rhombohedral Pd$_3$Ni$_3$Ag$_2$AuIn$_6$ in R3, #146 | HISS | computed E$_g$: 0.0 eV
Zr6PtPd in I4/mmm, (100) surface, 11.7 Å film | DFT (r2SCAN) | surface formation energy: 1.7 J/m2
orthorhombic Au$_2$Ag$_5$Al in Pbam, #55, neutral vacant Au site, 32-atom cell | r2SCAN+D3(BJ) | electronic density of states near the Fermi level (within about 0.4 eV): 0.269 states/eV per atom
orthorhombic Co$_4$IrPtCu$_4$Al$_6$ in Fmm2, #42 | MGGAC | computed E$_g$: 0.0 eV
Mg2Si in Pnma, Sb substituting for Si, 1 in 16 | HISS | electronic density of states near the Fermi level (within about 0.4 eV): 0.110 states/eV per atom
NbPt$_4$Pd$_2$, slab cut parallel to the (110) plane, about 11 Å thick (on the ordered crystal's own axes) | DFT (r2SCAN) | electronic density of states near the Fermi level (within about 0.2 eV): 0.658 states/eV per atom
hexagonal CoFe in P$\bar{6}$m2, #187 | WC | electronic density of states near the Fermi level (within about 0.4 eV): 1.542 states/eV per atom | spin polarisation of the electronic states near the Fermi level: -28.65 % | maximum spin magnetic moment on a single atom: 2.136 μ_B [experiment: CoFe (CuZn type, Pm-3m): ordered moment 3 μB (for Fe, ordered state)]
orthorhombic CuInTe$_2$ (copper indium telluride) in Pmn2$_1$, #31 | DFT-PBEsol | electronic density of states near the Fermi level (within about 0.4 eV): 0.132 states/eV per atom
monoclinic NbWV$_2$S$_5$Te$_3$ in Pm, #6 | DFT (r2SCAN) | electronic density of states near the Fermi level (within about 0.4 eV): 0.364 states/eV per atom | spin polarisation of the electronic states near the Fermi level: -37.80 % | maximum spin magnetic moment on a single atom: 1.242 μ_B
orthorhombic MgGeN2 in Pna21, Si substituting for N (site 2 of 2), 1 in 16 | optB88-vdW | total magnetization of the cell: 0.998 μ_B | maximum spin magnetic moment on a single atom: 0.228 μ_B
MgIrAgIn in F-43m, (110) surface, 6.8 Å film | DFT (LDA) (remark: doubtful) | electronic density of states near the Fermi level (within about 0.2 eV): 0.497 states/eV per atom
monoclinic MgCdZnO$_3$ in C2/m, #12, Ag-for-Mg substitution, 1 in 6 | r2SCANh | computed HOMO-LUMO gap: 1.124 eV | total magnetization of the cell: 1 μ_B | maximum spin magnetic moment on a single atom: 0.458 μ_B
monoclinic Tl$_2$PdHgCl$_6$ in C2/m, #12 | HSE12s | computed lowest direct band-gap energy E$_{dir}$: 3.337 eV | directionally averaged hole effective mass (harmonic mean): 1.546 mₑ
rhombohedral In$_4$P$_3$Sb in R3m, #160, neutral vacant P site (site 3 of 3), 32-atom cell | mBEEF (remark: doubtful) | total magnetization of the cell: 0.482 μ_B | maximum spin magnetic moment on a single atom: 0.057 μ_B
trigonal Zr$_3$PtPd$_2$Zn$_3$ in P31m, #157, Ag-for-Pd substitution, 1 in 6 | DFT (r2SCAN) | cell parameter a: 7.158 Å | c lattice constant: 3.544 Å | mean dopant-site bond length (CN = 9): 2.812 Å | volumetric strain based on volume per atom: 0.670 %
Co$_3$Ni$_2$Al$_5$, slab cut parallel to the (101) plane, about 11 Å thick ({510} on the underlying cubic axes), with Si for the outermost Al | DFT-PBEsol | magnetization M: 0.1 Bohr magnetons per atom
Zr2Pt2GaSb in I-42d, (110) surface, 4.4 Å film | DFT-PBEsol | surface formation energy: 1.8 J/m2
CdI$_2$ (cadmium iodide), neutral vacant I site in a sheet, 36-atom cell, I-rich | r2SCAN+D4 (remark: doubtful: it includes the strain energy of another functional's geometry) | E$_f$: 3.1 eV
M'-yttrium tantalate in P2/c, #13, Fe-for-Ta substitution, 1 in 4 | LDA+U | total magnetization of the cell: 3 μ_B | maximum spin magnetic moment on a single atom: 2.631 μ_B
monoclinic MgGeO$_3$ (magnesium metagermanate) in P2$_1$/m, #11, ultrathin sheet, 2 layers | HSE06+D3 | cleaving energy: 0.4 J/m2
monoclinic Co$_3$RuAg$_6$Cu$_6$ in Pm, #6 | DFT-PBEsol | ΔE$_f$: 0.3 eV atom⁻¹
rhombohedral Sc$_4$Ru$_3$Ga in R$\bar{3}$m, #166, (10$\bar{1}$0) facet, 6.5 Å film | DFT-PBEsol | surface formation energy: 2.1 J/m2
K2CdSbH in P21/m, (010) surface, 7.2 Å film | hybrid DFT (HSE06) | geometric slab thickness excluding atomic radii: 5.904 Å | min. internuclear distance: 1.837 Å
monoclinic IrNiSe$_4$ in C2/m, #12, ultrathin sheet, 1 layer | HSE06+D3(BJ) (remark: doubtful: it includes the strain energy of another functional's geometry) | ΔE$_f$: -0.1 eV atom⁻¹
rhombohedral Ba$_2$MgB$_2$O$_6$ in R$\bar{3}$m, #166, Se-for-O substitution, 1 in 24 | DFT (LDA) (remark: doubtful: it includes the strain energy of another functional's geometry) | ΔE$_{sub}$: 6.2 eV
trigonal PtAgBi$_2$ in P$\bar{3}$m1, #164 | DFT-PBEsol | electronic density of states near the Fermi level (within about 0.4 eV): 0.392 states/eV per atom
Mn2Fe3Co in P3m1, Zn substituting for Co, 1 in 6 | DFT (r2SCAN) (remark: doubtful: the cells may be in different spin or electronic states, so their differences needn't come from the stated change) | electronic density of states near the Fermi level (within about 0.4 eV): 0.829 states/eV per atom | spin polarisation of the electronic states near the Fermi level: 50.17 % | total magnetization of the cell: 65.96 μ_B | maximum spin magnetic moment on a single atom: 2.798 μ_B
monoclinic Ag$_2$CdSiS$_3$Se in Cm, #8 | WC | electron band mass: 0.16 mₑ
Ta2NbN3 in P63/mmc, neutral Ta vacancy, 48-atom cell | TM | electronic density of states near the Fermi level (within about 0.4 eV): 0.307 states/eV per atom
cubic Ta$_7$Nb$_9$ in Pm$\bar{3}$m, #221, neutral vacant Nb site (next to 8 Nb), 32-atom cell, Nb-rich | hybrid DFT (HSE06) (remark: doubtful: it includes the strain energy of another functional's geometry) | E$_f$: 2.5 eV
rhombohedral Rb$_4$CdCl$_6$ in R$\bar{3}$c, #167, K-for-Rb substitution (8-fold site), 1 in 16 | PET-MAD-S 1.6 (machine-learned potential) | ΔE$_{sub}$: 0.1 eV
A15 Nb$_3$Ir, Sn-for-Ir substitution, 1 in 8 | PET-OMAD-S (machine-learned potential) | ΔE$_{sub}$: 1.2 eV